When an isolated sheet of MnPTe3 is calculated with PBEsol, the D(E) averaged from about 0.2 eV below to about 0.2 eV above E_F is 0.729 states/eV per atom, the spin polarisation in the vicinity of the Fermi level is -43.95 % and the maximum local spin moment is 1.703 Bohr magnetons. We ran PBEsol on tetragonal Sr2PbSnO6 in P4/mmm (remark: doubtful) and found that its D(E) averaged from about 0.2 eV below to about 0.2 eV above E_F is 0.021 states/eV per atom. We ran r2SCAN on cubic ScTiCo4 in F-43m (on the lattice of ScZrCo4) (remark: doubtful) and found that its D(E) averaged from about 0.2 eV below to about 0.2 eV above E_F is 0.818 states/eV per atom, its spin polarisation in the vicinity of the Fermi level is -25.61 % and its maximum local spin moment is 1.431 Bohr magnetons. When tetragonal KLaNb2O6 in P4/mmm (+1.8% shear strain between [001] and [100]) is calculated with PBE, the D(E) averaged from about 0.2 eV below to about 0.2 eV above E_F is 0.297 states/eV per atom, the E(ε) − E(0) is 0.826 meV atom⁻¹ and the shearing stress is 1.122 GPa. We ran PBEsol on trigonal Fe2Mn in P-3m1 (remark: not the ground state) and found that its D(E) averaged from about 0.2 eV below to about 0.2 eV above E_F is 1.493 states/eV per atom, its average v_F is 3.096 10⁵ m/s, its spin polarisation in the vicinity of the Fermi level is -10.86 % and its maximum local spin moment is 0.837 Bohr magnetons. We ran r²SCAN+rVV10 on orthorhombic TaNb2C3 in Immm (on the lattice of TaNb2N3) and found that its D(E) averaged from about 0.2 eV below to about 0.2 eV above E_F is 0.303 states/eV per atom. We ran PBE on tetragonal Hf2Ag in I4/mmm (at 1.5 GPa) and found that its D(E) averaged from about 0.2 eV below to about 0.2 eV above E_F is 0.408 states/eV per atom and its average v_F is 4.742 10⁵ m/s. When orthorhombic CoCu2Al3 in Fmm2 (at 10 GPa) is calculated with PBEsol, the D(E) averaged from about 0.2 eV below to about 0.2 eV above E_F is 0.454 states/eV per atom. We ran LDA on tetragonal Sr2RuNbO6 in P4/mmm and found that its D(E) averaged from about 0.2 eV below to about 0.2 eV above E_F is 0.330 states/eV per atom, its spin polarisation in the vicinity of the Fermi level is -13.50 % and its maximum local spin moment is 0.558 Bohr magnetons. When Sb4Se2STe3 in Cm (+1.5% biaxial strain in the (010) plane) is calculated with PBEsol (remark: doubtful: the average over energy may be far from the value at the Fermi level itself, and can even change the other way), the D(E) averaged from about 0.2 eV below to about 0.2 eV above E_F is 0.169 states/eV per atom. We ran LDA on hexagonal ReSSe in P-6m2 and found that its D(E) averaged from about 0.2 eV below to about 0.2 eV above E_F is 0.839 states/eV per atom. When orthorhombic ScHf2Nb in Pmm2 is calculated with MS2, the D(E) averaged from about 0.2 eV below to about 0.2 eV above E_F is 0.857 states/eV per atom and the average v_F is 3.116 10⁵ m/s. When Zr3Cu in Pm-3m (-1.5% uniaxial strain along [111], other dimensions held) is calculated with revPBE, the D(E) averaged from about 0.2 eV below to about 0.2 eV above E_F is 1.270 states/eV per atom, the average v_F is 2.800 10⁵ m/s, the E(ε) − E(0) is 1.981 meV atom⁻¹ and the uniaxial stress σ (positive in tension) is -2.022 GPa. We ran vdW-DF-cx on NiCoPt2 in Cmmm (+2% biaxial strain in the (010) plane) and found that its D(E) averaged from about 0.2 eV below to about 0.2 eV above E_F is 1.338 states/eV per atom, its average v_F is 2.817 10⁵ m/s, its spin polarisation in the vicinity of the Fermi level is -59.17 % and its maximum local spin moment is 1.831 Bohr magnetons. When monoclinic Co2PdNiGe4 in Pm (+1.5% biaxial strain in the (001) plane) is calculated with PBE, the D(E) averaged from about 0.2 eV below to about 0.2 eV above E_F is 0.460 states/eV per atom, the E(ε) − E(0) is 3.970 meV atom⁻¹ and the mean biaxial stress (tension positive) is 2.973 GPa. When an isolated sheet of TaMoS4 (on the lattice of TaMoSe4) is calculated with r2SCAN, the D(E) averaged from about 0.2 eV below to about 0.2 eV above E_F is 0.343 states/eV per atom. When orthorhombic HfTa in Cmmm (+3% shear strain between [001] and [010]) is calculated with PBEsol, the D(E) averaged from about 0.2 eV below to about 0.2 eV above E_F is 1.696 states/eV per atom and the average v_F is 4.016 10⁵ m/s. When Cr3PbP in P-421m is calculated with LDA (remark: doubtful), the D(E) averaged from about 0.2 eV below to about 0.2 eV above E_F is 0.678 states/eV per atom, the spin polarisation in the vicinity of the Fermi level is 29.54 % and the maximum local spin moment is 2.286 Bohr magnetons. We ran PBE on tetragonal CoPtAl2 in P4/mmm and found that its D(E) averaged from about 0.2 eV below to about 0.2 eV above E_F is 0.344 states/eV per atom, its average v_F is 6.454 10⁵ m/s, its spin polarisation in the vicinity of the Fermi level is 23.62 % and its maximum local spin moment is 0.781 Bohr magnetons. When WMoP2Br2 in P-6m2 (at 1.5 GPa) is calculated with optB88-vdW, the D(E) averaged from about 0.2 eV below to about 0.2 eV above E_F is 0.958 states/eV per atom. When tetragonal ZrS in P4/nmm (+2% biaxial strain in the (100) plane, other dimensions held) is calculated with LDA, the D(E) averaged from about 0.2 eV below to about 0.2 eV above E_F is 0.596 states/eV per atom, the average v_F is 5.740 10⁵ m/s, the E(ε) − E(0) is 12.53 meV atom⁻¹ and the mean biaxial stress (tension positive) is 5.550 GPa. When monoclinic ordered SnSe0.75Te0.25 in Pm (on the lattice of Ge4Se3Te) is calculated with LDA, the D(E) averaged from about 0.2 eV below to about 0.2 eV above E_F is 0.070 states/eV per atom. We ran RPBE on monoclinic TiNbAl6 in C2/m and found that its D(E) averaged from about 0.2 eV below to about 0.2 eV above E_F is 0.328 states/eV per atom. When orthorhombic Ti2TaMoSi4 in Pmm2 (-0.75% biaxial strain in the (001) plane) is calculated with PBE, the D(E) averaged from about 0.2 eV below to about 0.2 eV above E_F is 0.453 states/eV per atom.